Mg_3 supported on non-terminated Si(100) with a p(2×2) buckled-dimer structure, lowest heaped or upright form; r2SCAN+rVV10 (remark: the heaped form may be barely stable, or a saddle); shortest Mg-Mg distance within the cluster 3.08 Å; shortest distance to a surface Si atom 2.62 Å; net Hirshfeld spin moment on the cluster 0.5 μB; adhesion energy against the free cluster frozen in this shape (positive if bound) 4.44 eV
NO on α-cristobalite SiO2(101) with 4.9 Si-CH3/nm², coverage 0.61 per nm², intact; r2SCAN+rVV10 (remark: at best metastable, as a reacted form is lower in r2SCAN+rVV10); shortest nonbonded distance from adsorbate N to surface O 2.89 Å; largest change in N-O bond length on adsorption 0.001 Å
interstitial H in amorphous Ga-Zn oxide (Ga:Zn = 1:5), 150-atom sample no. 1, Fermi level at the conduction band minimum, against ½H2; DFT-r2SCAN (remark: a learned potential made the glass; the activation energy is too high, to judge by measurements); lowest formation energy plus long-range migration barrier (charge +1) 0.22 eV
gaseous Ru(iPrCp)2, name: bis(isopropylcyclopentadienyl)ruthenium; binary-encounter-Bethe (BEB) theory on G0W0 levels//ωB97X-D3(BJ) (remark: not checked against measurements); total electron-impact ionization cross section at 8 eV 0.412 Å²; total electron-impact ionization cross section at 10 eV 2.27 Å²; total electron-impact ionization cross section at 12 eV 4.64 Å²; total electron-impact ionization cross section at 15 eV 10.4 Å²; total electron-impact ionization cross section at 20 eV 21.2 Å²; total electron-impact ionization cross section at 30 eV 36.3 Å²
beta-Si3N4 [P6_3/m], antisite Si on the N sublattice paired with O substituting for N, charge -1, spin 1/2, on the N site with 3 Si at a mean 1.74 Å and the N site with 3 Si at a mean 1.74 Å, about C1 symmetry, nucleus: Si with 3 N at 1.75 to 1.78 Å, with the most spin; r2SCAN on HSE06 geometries (remark: the isotropic part lacks core polarization); isotropic ²⁹Si hyperfine coupling a -1085 MHz; axial ²⁹Si hyperfine coupling b (A∥ = a + 2b) -48.7 MHz
diffusion of the pair of substitutional Sb and a vacancy on Si sites along the (011) twin boundary in MnP-type NiSi; RPBE (remark: not checked against measurements); migration barrier (along [100]) 1.46 eV; migration barrier (along [01-1]) 1.46 eV; migration barrier in the easiest direction minus the bulk's 0.08 eV; migration barrier in the easiest direction minus the bulk's, plus the segregation energy -0.16 eV
2H-MoS2, missing Mo atom paired with Re substituting for Mo, 2H polytype, at the measured lattice, charge -1, atom: Re with 6 S at 2.36 to 2.39 Å, part of the defect; r2SCAN ΔSCF (remark: such values missed their lab check, which had only other elements; the frozen core may make Re's shifts too large); core-level Re 4f binding-energy shift (relative to Re on Mo's site at charge +1) -1.42 eV; initial-state part of the Re 4f shift (relative to Re on Mo's site at charge +1) -1.36 eV; final-state (screening) part of the Re 4f shift (relative to Re on Mo's site at charge +1) -0.06 eV
H diffusion along the Ir(111)/Ta-terminated WC-type TaN(0001) coincidence interface, matched at 16:13 surface cells, rotated by 13.9°, TaN strained by 2.7% and 2.7%; RPBE (remark: the same calculation in r2SCAN missed its lab check; an idealized interface); migration barrier of the interstitial H (along [-101]) 1.14 eV; migration barrier of the interstitial H (along [1-21]) 1.14 eV